Computed values

1. the aqueous cleavage of the Si-N bond of SiF2-NH in the ring SiF2NH(SiH2NH)2 (a cluster model of silicon nitride) by acid hydrolysis with H3O⁺, 3 further explicit waters, etchant at 1 mol/L, associative path: LC-ωPBE-D3(BJ)/SMD//B3LYP-D4 (remark: this method missed its lab check; in ωB97M-V/SMD it lies below a neighboring minimum, so is no barrier from that side) Gibbs energy of the second transition state relative to the separated reactants (H transfer, 25 °C) 44.8 kJ/mol, Gibbs energy of the fourth transition state relative to the separated reactants (H transfer, 25 °C) 18.6 kJ/mol, Gibbs energy of the sixth transition state relative to the separated reactants (2 H transfers, 25 °C) -7.1 kJ/mol
2. Si–C bond scission in Si(OSiH$_{3}$)$_{3}$–CH$_{3}$ (low-k SiCOH cluster model) by HF together with H$_{3}$O⁺ in water, 3 further explicit waters, etchant at 1 mol/L, its parts already together, associative path: ωB97M-V/C-PCM//B3LYP-D4 (remark: this method missed its lab check) Gibbs energy of the reactant complex relative to the separated reactants (25 °C) 40.4 kJ/mol, Gibbs energy of the first transition state relative to the separated reactants (Si-F forms and H transfer, 25 °C) 108.3 kJ/mol, Gibbs energy of the intermediate relative to the separated reactants (adduct, 25 °C) 92.3 kJ/mol, Gibbs energy of the second transition state relative to the separated reactants (Si-C breaks and H transfer, 25 °C) 183.7 kJ/mol, Gibbs energy of the product complex relative to the separated reactants (25 °C) -76.6 kJ/mol
3. In-Ga-O in the amorphous phase (In:Ga at. ratio 3:1), O atom (neighbours Ga at 1.90 Å (which has 3 O), Ga at 2.14 Å (4 O), In at 2.19 Å (6 O), In at 2.37 Å (6 O); 2.61 Å from the defect) at an O vacancy (charge 0; the missing O was bonded to 1 In and 2 Ga; nearest metals Ga at 1.6 Å, Ga at 1.9 Å, In at 2.0 Å, Ga at 3.2 Å and In at 3.2 Å): LAK with a full core hole on r2SCAN geometries (remark: such values missed their lab check; a learned potential made the glass) shift of the onset of the O K-edge absorption (relative to the same atom without the defect) -0.66 eV, shift of the centroid of the O K-edge absorption (relative to the same atom without the defect) 0.02 eV
4. reaction iPr-amd* → CH3CH(CH3)NCCH3* + CH3CH(CH3)N* on Al-terminated θ-CuAl2(001), iPr-amd: N,N'-diisopropylacetamidinate: RPBE//rev-vdW-DF2 (remark: not checked against measurements) reaction energy (each species adsorbed separately) -0.88 eV